Relaxed structures from a DFT study of interstitial O near the interface of SiO2 on the polar faces of GaN

They can include metastable forms and reference structures, such as a clean host or a free molecule. Learned potentials proposed many of the starting structures, and made any amorphous part.

A periodic cell (Ga158H12N150O147Si66, charge +1, net moment 1 μB), relaxed in HSE06:
533
Lattice="11.0371 11.4701 0 -11.9201 11.4701 0 0.483 -0.349 25.1699" pbc="T T T"
N 2.302 8.86 0.442
N -3.022 7.218 0.515
N -9.178 8.861 0.455
N -3.465 18.686 0.519
N -6.889 11.124 0.615
N 4.589 11.124 0.61
N -2.101 4.197 0.704
N 3.222 5.744 0.722
N 0.117 6.492 0.72
N -6.069 8.023 0.697
N 5.407 8.022 0.696
N -2.543 15.665 0.708
N 5.802 16.364 0.748
N 2.779 17.215 0.721
N -0.326 17.961 0.728
N -0.772 9.575 0.828
N -5.676 16.361 0.754
N -1.214 21.045 0.84
N -1.171 1.201 0.916
N 1.007 3.482 0.854
N -3.763 10.362 0.854
N 7.716 10.363 0.858
N -10.034 11.942 0.863
N 1.444 11.939 0.851
N -1.612 12.671 0.912
N -4.729 13.406 0.91
N 6.749 13.408 0.902
N 0.564 14.95 0.855
N -7.814 14.202 0.976
N 3.662 14.203 0.968
Ga -7.407 9.359 1.224
Ga 4.069 9.359 1.22
Ga -3.47 5.446 1.262
Ga 1.878 7.073 1.264
Ga -1.227 7.747 1.253
Ga -4.283 8.557 1.328
Ga 7.192 8.557 1.326
Ga -10.455 10.101 1.326
Ga 1.025 10.098 1.314
Ga 3.272 12.364 1.349
Ga -3.911 16.913 1.267
Ga 1.436 18.542 1.268
Ga -1.67 19.216 1.258
Ga -2.509 2.447 1.433
Ga 2.76 4.007 1.439
Ga -0.359 4.752 1.361
Ga 4.994 6.213 1.375
Ga -5.166 11.594 1.39
Ga 6.31 11.597 1.384
Ga -8.204 12.364 1.357
Ga -2.948 13.913 1.439
Ga 2.317 15.477 1.436
Ga -0.802 16.219 1.364
Ga 4.552 17.684 1.373
Ga 0.559 1.718 1.498
Ga -2.027 10.9 1.492
Ga 9.45 10.902 1.497
Ga 0.118 13.183 1.497
Ga -6.046 14.667 1.531
Ga 5.43 14.669 1.522
N 1.893 7.056 3.248
N -1.234 7.786 3.242
N -7.394 9.328 3.226
N 4.086 9.327 3.221
N -0.338 4.736 3.319
N -3.428 5.51 3.253
N 4.981 6.266 3.317
N -4.297 8.546 3.281
N 7.181 8.545 3.278
N 1.016 10.078 3.277
N 6.3 11.603 3.343
N -8.247 12.371 3.339
N 3.229 12.371 3.33
N -0.782 16.201 3.323
N -3.869 16.974 3.258
N 4.536 17.738 3.315
N 1.451 18.526 3.251
N -1.676 19.255 3.251
N 0.573 21.55 3.291
N 0.578 1.692 3.42
N 2.761 3.988 3.373
N -2.068 10.854 3.416
N 9.409 10.858 3.424
N -5.177 11.6 3.351
N 0.134 13.156 3.418
N -2.976 13.918 3.392
N 8.5 13.924 3.386
N -6.059 14.672 3.445
N 5.417 14.675 3.436
N 2.317 15.46 3.37
Ga 3.21 5.782 3.944
Ga 0.115 6.535 3.896
Ga -2.978 7.272 3.929
Ga -6.072 8.06 3.921
Ga 5.406 8.06 3.92
Ga -9.135 8.822 3.926
Ga 2.342 8.825 3.924
Ga -0.742 9.55 3.939
Ga 2.767 17.251 3.946
Ga -0.325 17.998 3.895
Ga -3.425 18.738 3.928
Ga -1.187 21.021 3.943
Ga -1.198 1.191 4.009
Ga 0.993 3.488 3.993
Ga -2.112 4.257 3.952
Ga -5.171 5.009 3.972
Ga -3.849 10.325 3.965
Ga 7.621 10.325 3.957
Ga -6.942 11.088 3.961
Ga 4.534 11.089 3.952
Ga -10.015 11.862 3.957
Ga 1.463 11.854 3.955
Ga -1.639 12.648 4.016
Ga -4.737 13.379 4.007
Ga 6.739 13.384 3.998
Ga -7.843 14.16 4.002
Ga 3.633 14.16 3.994
Ga 0.551 14.951 3.991
Ga -2.553 15.719 3.961
Ga -5.611 16.477 3.98
N 0.992 3.472 5.927
N -2.115 4.263 5.904
N 3.225 5.769 5.892
N 0.122 6.53 5.871
N -2.98 7.287 5.893
N -6.062 8.057 5.898
N 5.422 8.057 5.897
N -9.133 8.829 5.894
N 2.347 8.832 5.888
N -0.737 9.561 5.893
N -3.851 10.33 5.922
N 7.614 10.329 5.914
N -6.943 11.094 5.931
N 4.533 11.096 5.918
N -10.031 11.863 5.915
N 1.447 11.853 5.909
N -4.755 13.39 5.945
N 6.721 13.396 5.934
N 3.627 14.171 5.946
N 0.55 14.934 5.924
N -2.558 15.721 5.915
N -5.621 16.478 5.93
N 5.854 16.482 5.92
N 2.776 17.242 5.897
N -0.316 17.99 5.872
N -3.428 18.749 5.893
N -1.187 21.034 5.908
N -1.2 1.188 5.957
N -1.643 12.636 5.964
N -7.85 14.169 5.956
Ga 2.746 4.003 6.549
Ga -0.338 4.743 6.519
Ga 1.901 7.044 6.494
Ga -1.214 7.796 6.525
Ga -2.07 10.821 6.532
Ga 9.385 10.85 6.496
Ga 6.297 11.612 6.549
Ga 3.199 12.37 6.541
Ga 0.146 13.14 6.547
Ga -2.988 13.924 6.526
Ga 8.481 13.945 6.514
Ga -6.068 14.691 6.549
Ga 5.406 14.697 6.541
Ga 2.302 15.47 6.545
Ga -0.779 16.199 6.521
Ga 1.455 18.512 6.508
Ga -1.66 19.245 6.5
Ga 0.577 21.56 6.537
Ga 0.589 1.684 6.553
Ga -3.435 5.523 6.578
Ga 4.978 6.278 6.564
Ga -4.296 8.554 6.557
Ga 7.183 8.552 6.563
Ga -7.373 9.315 6.572
Ga 4.106 9.317 6.563
Ga 1.01 10.082 6.56
Ga -5.171 11.603 6.561
Ga -8.275 12.371 6.552
Ga -3.874 16.984 6.589
Ga 4.533 17.747 6.562
N 1.926 7.045 8.423
N 9.391 10.859 8.447
N 8.456 13.953 8.441
N 1.47 18.522 8.449
N 0.602 1.674 8.521
N 2.716 4.015 8.493
N -0.345 4.721 8.465
N -3.461 5.524 8.543
N 4.988 6.278 8.53
N -1.221 7.799 8.48
N -4.289 8.562 8.524
N 7.207 8.559 8.541
N 4.128 9.317 8.543
N 1.013 10.086 8.538
N -2.051 10.805 8.484
N -5.166 11.61 8.521
N 6.303 11.625 8.508
N -8.291 12.371 8.513
N 3.19 12.377 8.495
N 0.158 13.125 8.504
N -3.007 13.919 8.456
N -6.082 14.699 8.501
N 5.389 14.71 8.491
N 2.269 15.486 8.489
N -0.785 16.173 8.469
N 4.533 17.744 8.529
N -1.663 19.242 8.461
N 0.568 21.566 8.529
N -7.366 9.316 8.56
N -3.89 16.986 8.562
Ga 0.156 6.527 8.988
Ga -1.658 12.636 8.996
Ga 9.807 12.688 8.976
Ga 3.6 14.202 9.047
Ga -0.294 17.972 9.005
Ga -1.221 21.027 8.979
Ga -2.118 4.244 9.11
Ga 2.331 8.793 9.128
Ga 7.643 10.36 9.137
Ga -6.938 11.138 9.117
Ga 4.531 11.139 9.107
Ga -4.762 13.417 9.122
Ga 6.707 13.434 9.112
Ga -7.877 14.203 9.056
Ga -2.556 15.681 9.11
Ga 1.876 20.274 9.14
Ga 0.972 3.474 9.172
Ga 3.212 5.778 9.168
Ga -2.972 7.293 9.184
Ga -6.017 8.02 9.186
Ga 5.462 8.029 9.196
Ga -0.733 9.542 9.19
Ga -3.811 10.342 9.153
Ga -10.027 11.864 9.213
Ga 1.459 11.857 9.209
Ga 0.536 14.908 9.155
Ga -5.663 16.457 9.226
Ga 5.815 16.462 9.228
Ga 2.764 17.243 9.174
Ga -3.401 18.755 9.208
N -1.277 1.342 10.852
N 0.225 6.533 10.854
N -1.692 12.642 10.873
N -7.935 14.235 10.943
N 3.538 14.233 10.934
N -0.218 17.903 10.875
N -1.432 21.265 10.947
N -2.136 4.269 11.049
N 3.233 5.772 11.092
N -9.099 8.816 11.111
N 2.379 8.795 11.076
N -3.744 10.373 11.102
N 7.674 10.409 11.093
N -6.951 11.154 11.111
N 4.508 11.158 11.092
N -4.8 13.426 11.075
N 6.662 13.451 11.065
N -2.572 15.658 11.053
N 2.775 17.242 11.105
N 0.901 3.45 11.2
N -2.97 7.292 11.162
N -5.982 8.039 11.21
N 5.498 8.061 11.219
N -0.686 9.486 11.235
N 0.479 14.834 11.179
N -5.713 16.427 11.243
N 5.768 16.437 11.245
N -3.386 18.741 11.21
N -10.006 11.874 11.316
N 1.489 11.855 11.262
Ga -7.31 9.331 11.436
Ga 4.128 9.342 11.454
Ga -0.379 4.866 11.59
Ga -2.999 13.862 11.649
Ga -0.794 16.184 11.57
Ga 0.419 1.611 11.676
Ga -1.129 7.604 11.657
Ga -1.941 10.899 11.652
Ga 9.341 11.17 11.659
Ga -5.119 11.631 11.697
Ga 6.294 11.668 11.695
Ga -8.153 12.542 11.742
Ga 3.283 12.523 11.714
Ga -0.008 12.998 11.692
Ga 8.432 13.988 11.656
Ga -6.2 14.593 11.716
Ga 5.258 14.607 11.716
Ga 2.717 4.014 11.785
Ga -3.473 5.492 11.763
Ga 1.895 7.003 11.772
Ga 2.272 15.459 11.777
Ga -3.923 16.885 11.761
Ga 1.441 18.459 11.784
Ga -1.589 18.739 11.844
Ga -4.202 8.629 11.873
Ga 7.273 8.642 11.891
Ga 1.101 10.022 11.91
Ga 4.912 6.279 11.953
Ga 4.469 17.737 11.956
O -0.891 20.564 11.971
Ga -10.122 10.099 12.103
O -0.858 6.07 13.042
O 10.448 11.814 13.129
O -1.243 17.331 13.11
O -0.911 11.814 13.15
O -7.027 13.525 13.208
O 4.428 13.539 13.197
H 2.735 3.925 13.313
H 1.68 6.925 13.285
H 2.249 15.412 13.307
H 1.181 18.5 13.294
O -5.248 11.327 13.441
O 6.191 11.322 13.432
O -2.914 13.476 13.418
O 8.463 13.47 13.399
O -3.289 5.309 13.548
O -3.727 16.751 13.546
O -4.081 8.95 13.664
O 7.417 8.978 13.672
O 1.486 9.745 13.65
O 4.809 6.389 13.776
O -9.936 9.856 13.832
O 4.35 17.844 13.779
Si -1.873 5.594 14.235
Si -2.042 12.398 14.23
Si 9.353 12.429 14.24
Si -2.332 16.956 14.289
Si -4.367 10.374 14.385
Si 7.062 10.386 14.399
O -2.922 11.11 14.683
O 8.476 11.163 14.748
Si -6.938 13.892 14.819
Si 4.502 13.896 14.808
O -1.312 4.266 14.94
O 3.165 8.06 14.925
Si 2.378 9.471 14.948
O -5.83 15.093 14.893
O 5.608 15.098 14.893
O -8.289 8.057 14.952
O 3.533 10.621 14.976
Si 3.95 6.663 15.118
Si -9 9.493 15.078
O -7.832 10.613 15.051
O -1.846 15.648 15.051
Si 3.509 18.114 15.131
O 2.847 5.47 15.309
O -1.864 6.83 15.277
O -8.392 14.373 15.33
O 3.051 14.382 15.326
O 2.377 16.945 15.307
O -2.278 18.25 15.261
O -0.877 1.703 15.415
O -1.29 13.11 15.469
O 1.001 3.503 15.672
O 6.097 10.25 15.703
O -5.279 10.282 15.729
O 4.96 12.66 15.727
O 0.525 14.987 15.699
O -6.452 12.683 15.758
Si -0.567 3.22 15.915
Si 2.513 4.016 15.927
Si 2.043 15.493 15.935
O -4.094 5.813 16.042
Si -6.644 11.096 16.036
Si 4.724 11.073 15.981
Si -1.02 14.625 15.982
O -4.498 17.259 16.043
Si -5.117 15.744 16.198
Si 6.346 15.76 16.179
O 1.501 9.534 16.289
O 1.187 21.021 16.427
O -6.668 6.733 16.538
O 4.82 6.761 16.523
Si -2.954 6.924 16.455
Si -3.361 18.377 16.45
O -3.293 8.496 16.694
O 8.241 8.485 16.667
O 7.48 14.74 16.696
O -4.013 14.714 16.759
O -0.995 9.854 16.887
O -1.372 21.3 16.854
O -6.279 15.895 17.315
O 5.208 15.879 17.33
O -1.113 3.338 17.448
O 2.641 4.108 17.509
Si -2.466 9.624 17.531
Si 0.486 9.571 17.515
Si 9.069 9.622 17.494
O -7.128 10.813 17.545
O 4.238 10.794 17.493
O -1.556 14.745 17.518
O 2.185 15.599 17.515
Si 0.075 21.041 17.569
O -3.376 10.947 17.743
O 8.148 10.938 17.672
Si 5.293 5.922 17.851
O -2.344 6.437 17.868
Si 4.854 17.373 17.87
O -2.768 17.901 17.874
Si -2.638 3.179 18.036
Si -3.087 14.631 18.096
O 0.529 8.154 18.319
O 0.097 19.616 18.351
O 0.922 10.78 18.518
O -10.594 10.79 18.58
O -4.851 6.4 18.696
O 6.632 6.412 18.674
O 8.16 13.259 18.8
Si 2.77 4.856 18.915
O 4.083 5.813 18.907
O -3.325 13.262 18.894
Si 2.325 16.326 18.931
O 3.642 17.275 18.925
O -2.101 9.164 19.043
O 9.436 9.2 19.019
Si 4.462 11.266 19.026
Si 7.596 11.758 18.974
O -3.097 4.331 19.087
Si -3.317 5.939 19.067
Si -7.002 11.284 19.087
O 6.008 11.709 19.122
Si -3.887 11.762 19.066
O -3.541 15.812 19.116
Si -3.761 17.418 19.067
O 1.481 5.788 19.198
O 1.042 17.257 19.244
O -5.471 11.746 19.264
O -7.915 12.604 19.315
O 3.586 12.604 19.298
Si 1.008 7.281 19.601
Si 0.567 18.75 19.639
O 2.93 3.644 19.948
O 2.493 15.102 19.946
O -7.435 10.026 20.037
O 4.059 10.019 20.006
Si 0.778 11.314 20.047
Si -10.72 11.332 20.107
O 2.285 8.029 20.242
O 1.657 1.4 20.309
O 8.17 11.064 20.326
O 1.224 12.854 20.263
Si 2.705 13.547 20.286
Si -8.781 13.562 20.304
O 1.837 19.505 20.285
Si -2.013 10.074 20.387
Si 9.455 10.098 20.375
O -3.291 11.05 20.397
O -2.848 6.59 20.459
O -0.751 11.071 20.482
O 10.708 11.098 20.549
O -3.305 18.084 20.454
O -0.222 7.097 20.661
O -0.676 18.584 20.685
Si 2.893 9.357 20.936
Si -8.595 9.368 20.971
O 1.715 10.455 21.034
O -9.775 10.464 21.079
Si -1.683 7.333 21.305
Si -2.145 18.823 21.308
O -1.951 8.919 21.496
O -2.44 20.406 21.481
O -7.958 13.671 21.686
O 3.515 13.653 21.675
O 4.918 11.516 22.345
O -6.567 11.521 22.353
O -8.224 8.936 22.498
O 3.253 8.923 22.465
O -1.817 6.741 22.832
Si 4.391 12.948 22.812
Si -7.09 12.954 22.823
O -2.27 18.222 22.831
O -5.738 8.962 23.421
O 5.732 8.96 23.419
O 4.934 4.498 23.503
O 1.139 7.643 23.519
O 4.49 15.967 23.501
O 0.693 19.119 23.532
O -1.693 2.235 23.627
O -3.112 4.416 23.643
O -0.412 4.593 23.551
O 2.337 5.041 23.57
O -5.887 13.721 23.595
O -2.132 13.711 23.624
O 5.593 13.721 23.582
O -3.554 15.892 23.649
O -0.858 16.072 23.555
O 1.895 16.519 23.568
O -4.5 6.57 23.665
O 6.972 6.567 23.666
O 0.68 12.651 23.744
O 1.121 1.183 23.752
O 4.272 6.922 23.817
O -3.152 8.64 23.834
O 8.316 8.637 23.844
Si 2.304 8.697 23.78
Ga -5.875 10.701 23.788
O -1.572 10.658 23.843
Ga 5.604 10.7 23.785
O -4.133 11.226 23.828
O 7.347 11.223 23.826
O 3.837 18.393 23.819
Si 1.855 20.172 23.803
Ga 0.773 5.896 23.928
Si -2.947 7.056 23.944
O -9.832 10.199 23.897
O 1.66 10.197 23.875
O 9.909 10.651 23.851
Ga 0.331 17.369 23.934
Si -3.396 18.523 23.949
O -8.223 12.504 23.963
O 3.26 12.501 23.956
Ga -5.314 15.483 23.971
Ga 6.164 15.482 23.964
Ga -0.625 0.894 24.107
Si -1.684 3.773 24.05
Si 3.783 5.39 24.095
Si -5.737 7.563 24.097
Si 5.736 7.562 24.096
Ga -1.065 12.368 24.105
Si -2.126 15.247 24.054
Si 3.342 16.863 24.094
Si -3.035 10.171 24.256
Si 8.444 10.168 24.26
Si -9.607 11.748 24.273
Si 1.875 11.745 24.262
H 1.502 3.078 25.003
H -0.345 9.348 24.983
H 7.202 13.025 25.047
H 1.057 14.546 25.003
H -0.786 20.82 24.995
H -4.277 13.024 25.055
H -7.246 13.871 25.132
H 4.225 13.873 25.124
